compound	symmetry	theory	spin magnetic moment μ_S on the palladium atom [μB]
Pd	Fm-3m	BEEF-vdW	0.40